r2SCAN + T-matrix and Boltzmann transport gives a substitutional N impurity at the As site (N_As) in zincblende aluminum arsenide in F-43m, #216 (neutral, 1e20 defects/cm³, 300 K, relaxation-time approximation) (remark: this method missed its lab check) a ν at 50% cumulative κL of 1.8 THz and a phonon mean free path at 50% cumulative thermal conductivity of 410 nm.
r2SCAN+rVV10 predicts that the reaction [C2H5O]* + Hf(NEtMe)4 → NEtMe* + [C2H5O]Hf(NEtMe)3 (Hf(NEtMe)4 = tetrakis(ethylmethylamido)hafnium) at a full inhibitor layer of ethanol (bound by EtOH → C2H5O* + ½ H2; 5.7 per nm²) on Ru(0001) (clean surface) (1.57 nm² cell) (remark: an unconfirmed saddle) has an interatomic distance between the reacting hafnium and oxygen atoms at the transition state of 2.01 angstrom, an interatomic distance between the reacting hafnium and nitrogen atoms at the transition state of 2.75 angstrom and an interatomic distance between the reacting nitrogen and ruthenium atoms at the transition state of 2.90 angstrom.
G0W0@r2SCAN + r2SCAN relaxation energies predicts that a substitutional As impurity at the O site (As_O) in sinoite (disilicon dinitride oxide) (remark: an unsure finite-size correction; the host's gap may be too narrow; not converged with the cell's size; not checked against measurements) has a charge-state transition level (+2/+3) referenced to the VBM of 0.94 eV and a charge-state transition level (+1/+2) referenced to the VBM of 1.05 eV.
ωB97X-D3(BJ) predicts that the gas-phase TS for protolytic formation of Al(HCOO)(CH3)2 from Al(CH3)2Cl and HCOOH with release of HCl (singlet path) has a magnitude of the imaginary vibrational frequency of 166 cm^-1 and a Hirshfeld fragment charge (first reactant) of 0.13 e.
HSE06 on r2SCAN geometries predicts that a Zn atom (neighbours O at 1.91, 1.97, 1.99 and 2.04 Å; nearest metal Zn at 3.06 Å; 2.42 Å from the defect) at interstitial H (charge +1; as a hydroxyl; nearest metals Ga at 2.3 Å, Zn at 2.4 Å, Ga at 2.7 Å, Zn at 2.9 Å and Ga at 3.6 Å) in amorphous In-Ga-Zn-O (In:Ga:Zn = 1:1:2) (remark: such values missed their lab check; a learned potential made the glass) has a ⁶⁷Zn NQCC (C_Q) of -15.4 MHz and an electric field gradient asymmetry parameter of 0.74.
rev-vdW-DF2 predicts that the reaction Al(iPr-amd)Cl* → AlCl* + iPr-amd* on Al-terminated θ-CuAl2(001) (iPr-amd: N,N'-diisopropylacetamidinate) has an Al-N bond length in the transition state (breaking bond) of 2.65 angstrom, a magnitude of the TS imaginary frequency with the slab atoms held fixed of 86 cm^-1, a net Bader charge of the adsorbate at the transition state of -1.15 e and a ZPE correction to Ea,fwd of 0.02 eV.
RPBE ΔSCF on r2SCAN+rVV10 geometries predicts that a surface Al atom (bonded to 6 Ni and 3 Al, and to F and C of the adsorbate; 0.1 Å above the adsorbate-free surface's top heavy atom) beside reacted hexafluorobutadiene (split into 2 × F (on Al) and C4F4 (on Al and Ni)) on bare NiAl(110) (coverage 1.08 per nm²) (remark: its lab check passed, but had no case like this; other products may be lower) has an Al 2p3/2 binding energy shift relative to the substrate peak of 0.91 eV.
rev-vdW-DF2 predicts that CH3F adsorbed on Si-terminated CoSi2(111) (remark: this method missed its lab check on binding energies) has an adsorption free energy in the harmonic approximation at 200 °C and 10 Pa of 0.77 eV, an adsorption free energy in the harmonic approximation at 300 °C and 10 Pa of 0.95 eV and an adsorption free energy in the harmonic approximation at 400 °C and 10 Pa of 1.14 eV.
ωB97X-D3(BJ) predicts that gaseous Mo(NtBu)(NMe2) (name: (tert-butylimido)(dimethylamido)molybdenum) has a Mo Hirshfeld charge of 0.44 e, a Hirshfeld charge on the NtBu ligand of -0.27 e, a Hirshfeld charge of the dimethylamido group of -0.16 e, a Hirshfeld ρs(Mo) of 2.93, a Hirshfeld spin population on the NtBu ligand of -0.02 and a Hirshfeld spin on the dimethylamide ligand of 0.09.
PBE0-D3(BJ)//ωB97X-D3(BJ) gives the gas-phase dissociation PCl2(NEt2) → PCl(NEt2) + Cl (remark: not checked against measurements) a bond dissociation energy D_0 of 3.48 eV.
PBE0-D3(BJ)//ωB97X-D3(BJ) predicts that the gas-phase dissociation Ru(allyl)Cl(CO)2 → RuCl(CO)2 + allyl (remark: not checked against measurements) has a bond dissociation energy D_0 of 2.14 eV.
ωB97M-V//ωB97X-D3(BJ) predicts that removal of one neutral fluorine atom from IrF3Cl⁺ in vacuum to leave IrF2Cl⁺ (remark: not checked against measurements; a ground state's spin is unsure) has a 0 K dissociation energy of 2.43 eV.